Computed values

SrMg2As2(0001) [P-3m1] deposited on Cs2SnCl6(111) [Fm-3m] | r²SCAN+rVV10 with HSE06 band edges | E_v(SrMg2As2) - E_v(Cs2SnCl6) 2.77 eV | E_c(SrMg2As2) - E_c(Cs2SnCl6) 0.705 eV
P(010) [Cmce] deposited on Sr2ZnN2(001) [I4/mmm] | r²SCAN+rVV10 with HSE06 band edges | E_v(P) - E_v(Sr2ZnN2) 0.258 eV | E_c(P) - E_c(Sr2ZnN2) -0.970 eV
Zr3GeO8(001) [I-42m] deposited on ScN(100) [Fm-3m] | r²SCAN+rVV10 with HSE06 band edges | E_v(Zr3GeO8) - E_v(ScN) -2.91 eV | E_c(Zr3GeO8) - E_c(ScN) 1.88 eV
NdSF(001) [P4/nmm] deposited on CuInSe2(110) [I-42d] | r²SCAN+rVV10 with HSE06 band edges (remark: 4f levels left out) | E_v(NdSF) - E_v(CuInSe2) -1.60 eV | E_c(NdSF) - E_c(CuInSe2) -0.292 eV
TmNiSb(110) [F-43m] deposited on ZnSe(110) [F-43m] | r²SCAN+rVV10 with HSE06 band edges (remark: 4f levels left out) | E_v(TmNiSb) - E_v(ZnSe) 1.07 eV | E_c(TmNiSb) - E_c(ZnSe) -0.887 eV
Fm-3m K2SiF6(110) on Cmcm Sr2Ta2O7(010) | r²SCAN+rVV10 with HSE06 band edges | E_v(K2SiF6) - E_v(Sr2Ta2O7) -2.66 eV | E_c(K2SiF6) - E_c(Sr2Ta2O7) 3.19 eV
PbTiO3(100) [P4mm] deposited on Nd2O3(0001) [P-3m1] | r²SCAN+rVV10 with HSE06 band edges (remark: 4f levels left out) | E_v(PbTiO3) - E_v(Nd2O3) 0.407 eV | E_c(PbTiO3) - E_c(Nd2O3) -2.01 eV
SrCuAs(10-10) [P6_3/mmc] deposited on SrTiO3(100) [Pm-3m] | r²SCAN+rVV10 with HSE06 band edges | E_v(SrCuAs) - E_v(SrTiO3) 3.46 eV | E_c(SrCuAs) - E_c(SrTiO3) 0.650 eV
Mg2NF(101) [I4_1/amd] deposited on TlBiS2(0001) [R-3m] | r²SCAN+rVV10 with HSE06 band edges | E_v(Mg2NF) - E_v(TlBiS2) -0.551 eV | E_c(Mg2NF) - E_c(TlBiS2) 2.72 eV
I-42d CuInSe2(110) on F-43m CuI(110) | r²SCAN+rVV10 with HSE06 band edges | E_v(CuInSe2) - E_v(CuI) 0.0536 eV | E_c(CuInSe2) - E_c(CuI) -1.76 eV
P-3m1 SnSe2(0001) on P63/mmc MoTe2(0001) | r²SCAN+rVV10 with HSE06 band edges | E_v(SnSe2) - E_v(MoTe2) -0.817 eV | E_c(SnSe2) - E_c(MoTe2) -0.757 eV
LaAlO3(10-14) [R-3c] deposited on SiGe(110) [F-43m] | r²SCAN+rVV10 with HSE06 band edges | E_v(LaAlO3) - E_v(SiGe) -4.79 eV | E_c(LaAlO3) - E_c(SiGe) -0.552 eV
SrZnO2(001) [Pnma] deposited on Cu2O(111) [Pn-3m] | r²SCAN+rVV10 with HSE06 band edges | E_v(SrZnO2) - E_v(Cu2O) -1.68 eV | E_c(SrZnO2) - E_c(Cu2O) 0.219 eV
Pbam PbZrO3(001) on P-4m2 InGaAs2(001) [zincblende (100)] | r²SCAN+rVV10 with HSE06 band edges | E_v(PbZrO3) - E_v(InGaAs2) -1.85 eV | E_c(PbZrO3) - E_c(InGaAs2) 1.12 eV
Fm-3m KH(100) on P4/nmm BiOI(001) | r²SCAN+rVV10 with HSE06 band edges | E_v(KH) - E_v(BiOI) 1.90 eV | E_c(KH) - E_c(BiOI) 4.40 eV
TeO2(101) [P4_12_12] deposited on SnO2(101) [P4_2/mnm], lattice match 2 | r²SCAN+rVV10 with HSE06 band edges | E_v(TeO2) - E_v(SnO2) 0.611 eV | E_c(TeO2) - E_c(SnO2) 1.88 eV